Simulation summary

According to RPBE on rescaled r2SCAN geometries, interstitial H in NiSi2 (space group Fm-3m) (another low site, H next to 1 Ni, 1.57 Å from the nearest ideal Ni site) (remark: not checked against measurements) has a ΔE without ZPE vs. the lowest-energy r2SCAN site (H next to 8 Si and 6 Ni) of 0.07 eV.
According to PBEsol on rescaled r2SCAN geometries, interstitial Cl in Ni3Si (space group Pm-3m) (another low site, Cl next to 6 Ni and 2 Si, host Ni displaced off the lattice sites, 1.24 Å from the nearest ideal Ni site) (remark: not checked against measurements; the small cell strains the interstitial, raising its energy) has a relative energy E$_{rel}$ with respect to the site most favoured by r2SCAN (Cl with 6 neighbouring Ni, no zero-point correction) of 0.02 eV.
According to PBEsol on rescaled r2SCAN geometries, an interstitial Ar atom in tantalum monocarbide (space group Fm$\bar{3}$m) (another low site, Ar takes a site of C and pushes that atom out, Ar next to 6 Ta and 6 C, host C displaced off the lattice sites, 0.40 Å from the nearest ideal C site) (remark: not checked against measurements; the small cell strains the interstitial, raising its energy) has a relative energy above the r2SCAN lowest-energy site, where Ar has 6 C and 6 Ta nearest neighbors and host C atoms are relaxed off their lattice sites, no ZPE of -0.14 eV.
At the DFT (r2SCAN) level, interstitial Cl in IrO2 (space group P42/mnm) (another low site, Cl takes a site of O and pushes that atom out, Cl next to 3 Ir and 5 O, host O displaced off the lattice sites, 0.38 Å from the nearest ideal O site) (remark: not checked against measurements) shows a ΔE without ZPE vs. the lowest-energy r2SCAN site (Cl next to 3 Ir and 2 O, host O off-lattice) of 0.09 eV.
At the PBEsol on rescaled RPBE geometries level, an interstitial Ar atom in cobalt (space group Fm$\bar{3}$m) (ferromagnetic, another low site, Ar takes a site of Co and pushes that atom out, Ar next to 13 Co, host Co displaced off the lattice sites, 0.08 Å from the nearest ideal Co site) (remark: not checked against measurements; the small cell strains the interstitial, raising its energy) shows a relative site energy vs. the most stable RPBE site, Ar next to 4 Co, ZPE not included of 0.45 eV.
According to PBEsol on rescaled r2SCAN geometries, an interstitial Ar atom in titanium monocarbide (space group Fm$\bar{3}$m) (another low site, Ar takes a site of C and pushes that atom out, Ar next to 6 Ti and 13 C, host C displaced off the lattice sites, 0.06 Å from the nearest ideal C site) (remark: not checked against measurements; the lowest interstitial has a host atom off its site, which may take a high barrier to reach) has a ΔE without ZPE vs. the lowest-energy r2SCAN site (Ar next to 6 Ti and 4 C, host C off-lattice) of 0.33 eV.
According to PBEsol on rescaled r2SCAN geometries, an interstitial I atom in titanium monosilicide (space group Pnma) (another low site, I takes a site of Si and pushes that atom out, I next to 7 Ti and 4 Si, host Si displaced off the lattice sites, 0.10 Å from the nearest ideal Si site) (remark: not checked against measurements; the lowest interstitial has a host atom off its site, which may take a high barrier to reach; the small cell strains the interstitial, raising its energy) has a ΔE without ZPE vs. the lowest-energy r2SCAN site (I next to 7 Ti and 4 Si, host Si off-lattice) of 0.12 eV.
At the r2SCAN+rVV10 on rescaled r2SCAN geometries level, interstitial C in WSi2 (space group I4/mmm) (another low site, C next to 2 W and 4 Si, 1.61 Å from the nearest ideal W site) (remark: not checked against measurements) shows a ΔE without ZPE vs. the lowest-energy r2SCAN site (C next to 3 Si and 2 W) of 0.03 eV.